1. Ba2TaO4 in I4/mmm: Ziman's formula (on r2SCAN's electron-phonon coupling, with PBEsol's spin-orbit correction) rise of the phonon-limited resistivity with temperature at 300 K in r2SCAN, with any correction for spin-orbit coupling 0.424 % per K
2. Li2Ir in P6/mmm, spin-orbit: if heavy: Ziman's formula (on r2SCAN's electron-phonon coupling, with PBEsol's spin-orbit correction) rise of the phonon-limited resistivity with temperature at 300 K in r2SCAN, with any correction for spin-orbit coupling 0.371 % per K
3. Ag2Au3 in P4/m: Ziman's formula (on r2SCAN's electron-phonon coupling, with PBEsol's spin-orbit correction) rise of the phonon-limited resistivity with temperature at 300 K in r2SCAN, with any correction for spin-orbit coupling 0.343 % per K
4. ordered Hf0.5Zr0.5Ga3 in I4mm, spin-orbit: if heavy: Ziman's formula (on r2SCAN's electron-phonon coupling, with PBEsol's spin-orbit correction) rise of the phonon-limited resistivity with temperature at 300 K in r2SCAN, with any correction for spin-orbit coupling 0.358 % per K
5. Mg3Ta3Pd4 in P4/mmm, spin-orbit: if heavy: Ziman's formula (on r2SCAN's electron-phonon coupling, with PBEsol's spin-orbit correction) rise of the phonon-limited resistivity with temperature at 300 K in r2SCAN, with any correction for spin-orbit coupling 0.352 % per K
6. Hf4ZrAl3C7 in P3m1: Ziman's formula (on r2SCAN's electron-phonon coupling, with PBEsol's spin-orbit correction) rise of the phonon-limited resistivity with temperature at 300 K in r2SCAN, with any correction for spin-orbit coupling 0.469 % per K
7. Y4Sb3Te5 in P-4m2, spin-orbit: if heavy: Ziman's formula (on r2SCAN's electron-phonon coupling, with PBEsol's spin-orbit correction) rise of the phonon-limited resistivity with temperature at 300 K in r2SCAN, with any correction for spin-orbit coupling 0.348 % per K
8. LaInBi2 in P21/m, spin-orbit: if heavy: Ziman's formula (on r2SCAN's electron-phonon coupling, with PBEsol's spin-orbit correction) rise of the phonon-limited resistivity with temperature at 300 K in r2SCAN, with any correction for spin-orbit coupling 0.340 % per K
9. Ta2N in P-3m1, spin-orbit: if heavy: Ziman's formula (on r2SCAN's electron-phonon coupling, with PBEsol's spin-orbit correction) rise of the phonon-limited resistivity with temperature at 300 K in r2SCAN, with any correction for spin-orbit coupling 0.391 % per K
10. NbSiTe in P4/nmm, spin-orbit: if heavy: Ziman's formula (on r2SCAN's electron-phonon coupling, with PBEsol's spin-orbit correction) rise of the phonon-limited resistivity with temperature at 300 K in r2SCAN, with any correction for spin-orbit coupling 0.374 % per K
11. TaVC in P3m1, spin-orbit: if heavy: Ziman's formula (on r2SCAN's electron-phonon coupling, with PBEsol's spin-orbit correction) rise of the phonon-limited resistivity with temperature at 300 K in r2SCAN, with any correction for spin-orbit coupling 0.424 % per K
12. C49 HfSi2 in Cmcm, spin-orbit: if heavy: Ziman's formula (on r2SCAN's electron-phonon coupling, with PBEsol's spin-orbit correction) rise of the phonon-limited resistivity with temperature at 300 K in r2SCAN, with any correction for spin-orbit coupling 0.401 % per K